{"compound": "Li2AgSn2", "system": "(001) film, about 10 Å thick (on the ordered crystal's own axes)", "method": "PBEsol", "work function φ [eV]": 4.0}
{"compound": "InLa3", "system": "thin film exposing the (111) face, roughly 9 Å in thickness, outermost In sites occupied by Sn", "method": "optB88-vdW", "work function φ [eV]": 3.3}
{"compound": "CrB-type vanadium monoboride(001) surface", "space_group": "Cmcm, #63", "system": "8.9 Å thin film", "method": "PBE", "work function φ [eV]": 3.9}
{"compound": "Sn4Cu3Au(10-10) surface", "space_group": "P-3m1, #164", "system": "3.7 Å thin film", "method": "PBE", "work function φ [eV]": 4.3}
{"compound": "Ru (elemental ruthenium)", "space_group": "Fm-3m, #225", "system": "(111) face, 4.4 Å thin film", "method": "PBE", "work function φ [eV]": 5.0, "expt.": "Ru (P63/mmc): work function 4.5 eV"}
{"compound": "Re (rhenium)", "space_group": "P63/mmc, #194", "system": "(0001) face, 11.2 Å thin film", "method": "PBE", "work function φ [eV]": 5.1, "expt.": "Re (hcp, P63/mmc): work function 5.5 eV ((0001) face, highest reported value)"}
{"compound": "TlNi2S2(101) surface", "space_group": "I4/mmm, #139", "system": "10.7 Å thin film", "method": "r2SCAN", "work function φ [eV]": 4.8}
{"compound": "Te", "space_group": "P3121", "system": "(0001) surface, 8.0 Å film", "method": "r2SCAN", "work function φ [eV]": 4.7, "expt.": "Te (P3121): work function 4.8 eV (approximate value)"}
{"compound": "Ni3In2Bi2", "space_group": "C2/m", "system": "(001) surface, 10.2 Å film", "method": "PBEsol", "work function φ [eV]": 3.9}
{"compound": "WNbS2Se2", "space_group": "Cm, #8", "system": "free-standing 2D crystal, 2-layer-thick film", "method": "r2SCAN", "remark": "doubtful", "work function φ [eV]": 5.9}
{"compound": "Nb2TaC3(10-10) surface", "space_group": "P-3m1, #164", "system": "8.2 Å thin film", "method": "PBE", "work function φ [eV]": 4.1}
{"compound": "HfTe5", "space_group": "Cmcm", "system": "sheet, 1 layer", "method": "PBE+D3(BJ)", "work function φ [eV]": 4.3}
{"compound": "NiCoSi4(11-20) surface", "space_group": "R-3m, #166", "system": "5.6 Å thin film", "method": "LDA", "work function φ [eV]": 5.1}
{"compound": "NbTiC(11-20) surface", "space_group": "P3m1, #156", "system": "6.1 Å thin film", "method": "PBEsol", "work function φ [eV]": 3.3}
{"compound": "TiHfSi4(110) surface", "space_group": "F222, #22", "system": "4.3 Å thin film", "method": "RPBE", "work function φ [eV]": 3.3}
{"compound": "CoRh(10-10) surface", "space_group": "P63/mmc, #194", "system": "6.8 Å thin film", "method": "WC", "work function φ [eV]": 4.9}
{"compound": "hexagonal close-packed iridium(11-20) surface", "system": "6.9 Å thin film", "method": "PBE", "work function φ [eV]": 4.9, "expt.": "Ir (Fm-3m): work function 5.67 eV (one particular crystal face)"}
{"compound": "bcc elemental lithium(110) surface", "system": "9.7 Å thin film", "method": "PBE+D3(BJ)", "work function φ [eV]": 3.5, "expt.": "Li (bcc, Im-3m): work function 2.9 eV (polycrystal, field emission)"}
{"compound": "RhLaGe3(100) surface", "space_group": "I4mm, #107", "system": "6.6 Å thin film", "method": "LDA", "work function φ [eV]": 4.2}
{"compound": "CoCu2", "space_group": "I4/mmm", "system": "(001) surface, 16.5 Å film", "method": "PBE", "work function φ [eV]": 4.5}
{"compound": "TaHf2C3(100) surface", "space_group": "C2/m, #12", "system": "13.6 Å thin film", "method": "PBE", "work function φ [eV]": 3.6}
{"compound": "TaC (tantalum(IV) carbide)", "system": "thin film exposing the (110) face, roughly 9 Å in thickness, outermost Ta sites occupied by Hf", "method": "PBE", "work function φ [eV]": 3.4}
{"compound": "PtSn4-type Sn4Ir(001) surface", "system": "12.6 Å thin film", "method": "PBEsol", "work function φ [eV]": 4.3}
{"compound": "GeSb2SeTe3", "system": "neutral Ge antisite on the Te site (Ge_Te) (next to 3 Ge and 3 Sb) in a sheet, 28-atom supercell", "method": "PBE", "remark": "doubtful", "work function φ [eV]": 5.0}